Q: What does r2SCAN+rVV10 give for Y- and V-codoped o-Hf0.5Zr0.5O2 (Pca2₁), Y at 9.38% and V at 9.38% of the cation sublattice (fully relaxed, one Hf13Zr13Y3V3O64 special quasirandom structure (SQS), single-domain, x_1 along the long axis and x_3 along P, with P referenced to fluorite) (remark: not checked against measurements; the polar phase is strongly distorted; functionals disagree widely)?
A: The e33 piezoelectric coefficient is -1.92 C m⁻².

Q: What does DFT (r2SCAN) give for vacancy-compensated Tb-doped Pca2₁ HfO2, Tb on 6.25% of cation sites and vacancies on 1.56% of O sites (fully relaxed, one Hf30Tb2O63 special quasirandom structure (SQS), single-domain, x_1 along the long axis and x_3 along P, with P referenced to fluorite) (remark: not checked against measurements)?
A: The e33 piezoelectric coefficient is -1.26 C m⁻², the e31 piezoelectric coefficient is -1.66 C m⁻², the e32 piezoelectric coefficient is -1.43 C m⁻², the e15 piezoelectric coefficient is -0.27 C m⁻² and the e24 piezoelectric coefficient is 0.59 C m⁻².

Q: What does DFT (r2SCAN) give for Ga- and V-codoped o-ZrO2 (Pca2₁), Ga at 3.12% and V at 3.12% of the cation sublattice (fully relaxed, one Zr30GaVO64 special quasirandom structure (SQS), single-domain, x_1 along the long axis and x_3 along P, with P referenced to fluorite) (remark: not checked against measurements)?
A: The e33 piezoelectric coefficient is -1.75 C m⁻², the e31 piezoelectric coefficient is -2.65 C m⁻², the e32 piezoelectric coefficient is -2.14 C m⁻², the e15 piezoelectric coefficient is -0.51 C m⁻² and the e24 piezoelectric coefficient is 0.82 C m⁻².